Computed values

amorphous SiO2 with 4.1 OH per nm², reaction C2F3O2* + H2O → CF3COOH + OH* at a full inhibitor layer of CF3COOH (bound by CF3COOH + OH* → C2O2F3* + H2O; 3.4 per nm²), 1.45 nm² cell by rev-vdW-DF2//r²SCAN+rVV10 (remark: r2SCAN+rVV10 missed its lab check on layers' densities and losses; one patch of a glass that a learned potential made; the slab has a lower form) => reaction energy from the separated reactants to the adsorbed products -0.42 eV, reaction energy between isolated reactants and isolated products 0.28 eV, E(separated products) − E(separated reactants), with the surface annealed -0.07 eV, energy required to desorb the gaseous product 0.70 eV
bare a-HfO2, tricarbonyl(trimethylenemethane)ruthenium adsorbed on a full inhibitor layer of butanethiol (bound by BuSH → C4H9S* + H*; 0.8 per nm²), cell footprint 1.19 nm² by r²SCAN+rVV10 (remark: one patch of a glass that a learned potential made) => nearest-neighbour distance from the molecule's O to surface Hf 2.38 Å, h(Ru) of the precursor above the uppermost heavy atom of the unperturbed layer 0.2 Å, sum of the Bader net atomic charges over the adsorbed molecule 0.00 e
Cu2O(100) with 5.6 bridging OH per nm² (a model of copper's native oxide), carrying the product of O-H* + MoO2Br2 → O-MoO2Br* + HBr, reaction MoO2Br* + H2 → MoHOBr(OH)*, 1.43 nm² cell, gas at 10 Pa by transition-state theory on HSE06-D3(BJ)//r²SCAN+rVV10 (remark: not checked against measurements; a lower path may exist; its electronic state is in doubt; the path was followed in a higher electronic state; with estimated vibrations) => log10 of the first-order rate constant for reaction of the adsorbed species, in s⁻¹, at 250 °C -4.1
W(110) (clean surface), reaction [C6H5N]H* + SiH2I2 → [C6H5N]SiH2I* + HI at a full inhibitor layer of aniline (bound by aniline → C6H6N* + ½ H2; 2.7 per nm²), 1.48 nm² slab cell, gas phase at 10 Pa by transition-state theory on r²SCAN+rVV10 (remark: not checked against measurements; from a constrained structure, not a true saddle; with estimated vibrations) => log10 of the fraction of impinging molecules that react at 400 °C 0.0
wurtzite CoO(0001) with 5.7 bridging OH per nm² (a model of cobalt's native oxide), reaction O-H* + HfCp2Me2 → O-Hf(C5H5)Me2* + CpH (HfCp2Me2 = bis(cyclopentadienyl)dimethylhafnium), 1.40 nm² cell, gas at 10 Pa by transition-state theory on HSE06-D3(BJ)//r²SCAN+rVV10 (remark: r2SCAN+rVV10 missed its lab check on sticking probabilities; a lower path may exist; with estimated vibrations) => log10 of the first-order rate constant for reaction of the adsorbed species, in s⁻¹, at 250 °C 4.0
Mo(110) (clean surface), reaction C3H4F3S* → C3H4F3* + S* at a full inhibitor layer of CF3C2H4SH (bound by CF3C2H4SH → C3H4SF3* + ½ H2; 5.9 per nm²), cell footprint 1.54 nm² by transition-state theory on r²SCAN+rVV10 (remark: this method missed its lab check on layers' densities and losses; the top and products are at different molecules of the layer; with estimated vibrations) => Arrhenius activation energy for the forward reaction (250 °C) 0.69 eV, log₁₀(A_f/s⁻¹) at 250 °C 13.5, log10(k_f/s⁻¹) at 250 °C 6.8, log10 of the one-way (forward) rate per site in s⁻¹ at 250 °C, with no reverse reaction 6.8
Ru(0001) (clean surface), reaction [C6H6N]* + HfCp2Me2 → Me* + [C6H6N]Hf(C5H5)2Me* (HfCp2Me2 = bis(cyclopentadienyl)dimethylhafnium) at a full inhibitor layer of aniline (bound by aniline → C6H6N* + ½ H2; 1.9 per nm²), less one molecule per cell,, cell footprint 1.57 nm² by r²SCAN+rVV10 (remark: not checked against measurements; from a constrained structure, not a true saddle) => TS energy relative to separated reactants -0.80 eV, reaction barrier from the adsorbed state 0.82 eV
Cu(111) (clean surface), (ethylcyclopentadienyl)(pyrrolyl)ruthenium adsorbed on a full inhibitor layer of butanethiol (bound by BuSH → C4H9S* + ½ H2; 6.1 per nm²), 1.48 nm² slab cell, gas phase at 10 Pa by transition-state theory on r²SCAN+rVV10 (remark: not checked against measurements; with estimated vibrations) => common logarithm of the fraction of sites occupied by the intact molecule at equilibrium at 250 °C, disregarding reactions -11.1
uncovered cubic TaN(100) in a distorted form, MoCl5 adsorbed on a full inhibitor layer of 3-hexyne (bound by hexyne → C6H9* + ½ H2; 3.2 per nm²), cell footprint 1.54 nm² by r²SCAN+rVV10 (remark: the adsorbed precursor is ionized, so this holds only at about one per cell; the ideal slab's distortion is peculiar to this cell) => shortest Cl–H distance between the molecule and an inhibitor (Cl in the molecule, H in the inhibitor) 2.60 Å, h(Mo) of the precursor above the uppermost heavy atom of the unperturbed layer 1.7 Å, sum of the Bader net atomic charges over the adsorbed molecule -0.79 e
amorphous Si3N4 with 4.3 NH2 and 4.3 NH per nm², carrying the product of N-H* + Ru(cymene)(chd) → N-Ru(cymene)(chd·H)*, reaction Ru(cymene)(chd·H)* + H2 → Ru(chd·H)(H2)* + cymene (with the co-reactant's H-H bond parted), 1.16 nm² slab cell, gas phase at 10 Pa by transition-state theory on r²SCAN+rVV10 (remark: not checked against measurements; a lower path may exist; crowded by its periodic images; its edge-sharing tetrahedra may be unusually reactive; one patch of a glass that a learned potential made; the reference surface relaxed to a lower form; the saddle covers only part of the step; the slab has a lower form; the surface rearranged as it relaxed; with estimated vibrations) => Arrhenius activation energy of the reaction from the adsorbed state at 250 °C 0.77 eV, log10 A (s⁻¹), reaction from the adsorbed state, 250 °C 11.5, log10 of the first-order rate constant for reaction of the adsorbed species, in s⁻¹, at 250 °C 4.1, log10 of the reverse rate constant in s⁻¹ at 250 °C 2.5, log10 of the fraction of impinging molecules that react at 250 °C -9.6
a-Al2O3 with 7.2 F/nm², reaction Ru(PhEt)(Et-chd) → Ru(PhEt)* + Et-chd (Ru(PhEt)(Et-chd) = (1-ethyl-1,4-cyclohexadiene)(ethylbenzene)ruthenium), 1.11 nm² slab cell, gas phase at 10 Pa by transition-state theory on optB88-vdW//r²SCAN+rVV10 (remark: not checked against measurements; one patch of a glass that a learned potential made; the slab has a lower form) => Arrhenius desorption energy E_des of the gaseous product, T = 250 °C 0.56 eV, base-10 logarithm of the product desorption rate constant in s⁻¹ at 250 °C 10.9
pristine (100) surface of TiN, MoCl5 adsorbed on a full inhibitor layer of 1,2-ethanedithiol (bound by ethanedithiol → C2H5S2* + ½ H2; 3.4 per nm²), 1.78 nm² slab cell, gas phase at 10 Pa by transition-state theory on optB88-vdW//r²SCAN+rVV10 (remark: not checked against measurements; it binds more strongly between the inhibitors; its electronic state is in doubt; the adsorbed precursor is ionized, so this holds only at about one per cell; the reference layer relaxed to a lower form; with estimated vibrations) => common logarithm of the fraction of sites occupied by the intact molecule at equilibrium at 400 °C, disregarding reactions -0.9
amorphous MoO3 with 4.1 OH/nm² (model of the native oxide on Mo), reaction O-H* + MoO2Cl2 → O-MoO2Cl* + HCl at a full inhibitor layer of pyridine (bound by pyridine → C5H4N* + H*; 2.0 per nm²), less one molecule per cell,, cell footprint 1.46 nm² by r²SCAN+rVV10 (remark: not checked against measurements; a lower path may exist; from a constrained structure, not a true saddle; one patch of a glass that a learned potential made; the constraint may raise the top) => TS energy relative to separated reactants -0.05 eV, inhibitor-induced shift in transition-state energy (inhibited minus uninhibited surface, each at its best site) -0.07 eV
hydroxylated wurtzite ZnO(0001) (5.6 bridging OH/nm²), reaction Hf(NMe2)4 → Hf(NMe2)3* + NMe2* (Hf(NMe2)4 = tetrakis(dimethylamido)hafnium) at a full inhibitor layer of butanethiol (bound by BuSH + OH* → C4H9S* + H2O; 5.5 per nm²), 1.44 nm² slab cell, gas phase at 10 Pa by transition-state theory on HSE06-D3(BJ)//r²SCAN+rVV10 (remark: not checked against measurements; from a constrained structure, not a true saddle; the polar slab has an unscreened field; with estimated vibrations) => log10 of the first-order rate constant for reaction of the adsorbed species, in s⁻¹, at 250 °C -88.4
OH-terminated hexagonal La2O3(0001) at a coverage of 10.0 OH nm⁻², reaction O-H* + HfCl4 → O-HfCl3* + HCl at a full inhibitor layer of aniline (bound by aniline + OH* → C6H6N* + H2O; 3.3 per nm²), 1.20 nm² slab cell, gas phase at 10 Pa by transition-state theory on r²SCAN+rVV10 (remark: not checked against measurements; from a constrained structure, not a true saddle; the slab has a lower form; the surface has many forms, and lower ones may exist; with estimated vibrations) => log10 of net reaction events per site per second at 150 °C, disregarding competing reactions -9.7, log10 of net reaction events per site per second at 250 °C, disregarding competing reactions -7.6, log10 of net reaction events per site per second at 350 °C, disregarding competing reactions -6.2
bare C54 TiSi2(001) surface, reaction C4H10O3P* + H2 → BuPO3H2 + H* at a full inhibitor layer of butylphosphonic acid (bound by BuPO3H2 → PC4H10O3* + H*; 3.8 per nm²), cell footprint 1.57 nm² by RPBE//r²SCAN+rVV10 (remark: r2SCAN+rVV10 missed its lab check on layers' densities and losses; a higher saddle may lie on the way; the slab has a lower form) => reaction barrier from the adsorbed state 0.47 eV, TS energy relative to separated reactants 0.63 eV
Si(100)-(2×1), with one H on each dimer atom, carrying the product of Si-H* + Ru(cymene)(chd) → Si-Ru(cymene)(chd·H)*, reaction Ru(cymene)(chd·H)* + H2 → Ru(chd·H)(H2)* + cymene (with further changes of bonds), 1.18 nm² slab cell, gas phase at 10 Pa by transition-state theory on optB88-vdW//r²SCAN+rVV10 (remark: not checked against measurements; a lower path may exist; the precursor's own reaction is doubtful; with estimated vibrations) => log10 of the first-order rate constant for reaction of the adsorbed species, in s⁻¹, at 250 °C 0.6
Co(0001) (clean surface), reaction C2H5O* + H2O → EtOH + OH* at a full inhibitor layer of ethanol (bound by EtOH → C2H5O* + ½ H2; 5.4 per nm²), 1.47 nm² slab cell, gas phase at 10 Pa by transition-state theory on rev-vdW-DF2//r²SCAN+rVV10 (remark: r2SCAN+rVV10 missed its lab check on layers' densities and losses; includes a rearrangement of the surface; the top comes before the co-reactant splits) => Arrhenius activation energy of the reaction from the adsorbed state at 250 °C 0.15 eV, log10 of the first-order rate constant for reaction of the adsorbed species, in s⁻¹, at 250 °C 11.3
Si0.5Ge0.5(100), with OH on each dimer's Si and H on its Ge, on alternate sides of the row, MoO2Cl2 adsorbed, 1.22 nm² cell by rev-vdW-DF2//r²SCAN+rVV10 (remark: not checked against measurements; a lower, reacted state exists; one random arrangement of the alloy) => adsorption energy of the intact molecule, negative when bound -0.77 eV
amorphous RuO2 film on Ru(0001) bearing 3.8 OH/nm² (model of the native oxide on Ru), reaction C4H9S* + H2O → BuSH + OH* at a full inhibitor layer of butanethiol (bound by BuSH + OH* → C4H9S* + H2O; 3.8 per nm²), cell footprint 1.57 nm² by r²SCAN+rVV10 (remark: this method missed its lab check on layers' densities and losses; one patch of a glass that a learned potential made) => reaction energy from the separated reactants to the adsorbed products 0.67 eV, reaction energy between isolated reactants and isolated products 1.62 eV, energy required to desorb the gaseous product 0.95 eV
H-capped germanium (100)-(2×1) surface, one H on each atom of the dimers, reaction Ge-H* + PH2(tBu) → Ge-tBu* + PH3 (PH2(tBu) = (tert-butyl)phosphine), 1.28 nm² slab cell, gas phase at 10 Pa by transition-state theory on HSE06-D3(BJ)//r²SCAN+rVV10 (remark: r2SCAN+rVV10 missed its lab check on sticking probabilities; from a constrained structure, not a true saddle; with estimated vibrations) => log10 of net reaction events per site per second at 150 °C, disregarding competing reactions -20.1, log10 of net reaction events per site per second at 250 °C, disregarding competing reactions -16.3, log10 of net reaction events per site per second at 350 °C, disregarding competing reactions -13.7, log10 of net reaction events per site per second at 450 °C, disregarding competing reactions -11.8
hydroxylated monoclinic ZrO2(-111), with 4.5 bridging OH per nm², tetrakis(dimethylamido)zirconium adsorbed on a full inhibitor layer of butanethiol (bound by BuSH + OH* → C4H9S* + H2O; 3.0 per nm²), 1.33 nm² cell by transition-state theory on ωB97M-V//r²SCAN+rVV10 (remark: not checked against measurements; with estimated vibrations) => log10(k_des/s⁻¹) for molecular desorption at 150 °C 11.5